[PBEsol on HSE06 geometries] amorphous Al2O3/amorphous InGaZnO4 heterostructure, O vacancy with added N (charge 0; spin moment 1 μB; 0.6 Å into the amorphous InGaZnO4 from the interface; nearest its centre are N at 0.0 Å, Al at 1.8 Å and Ga at 2.0 Å) in a stack (remark: atoms' shifts narrowly missed their lab check; one small model of the interface): defect-induced initial-state ΔEB(Al 2p) for one atom at a distance of 1.8 Å from the defect center = -0.11 eV, defect-induced initial-state ΔEB(Ga 2p) for one atom at a distance of 2.0 Å from the defect center = -0.14 eV, defect-induced initial-state ΔEB(In 3d) for one atom at a distance of 2.2 Å from the defect center = -0.20 eV, defect-induced initial-state ΔEB(O 1s) for one atom at a distance of 2.6 Å from the defect center = 0.56 eV, defect-induced initial-state ΔEB(O 1s) for one atom at a distance of 2.7 Å from the defect center = -0.23 eV, defect-induced initial-state ΔEB(O 1s) for one atom at a distance of 2.8 Å from the defect center = -0.10 eV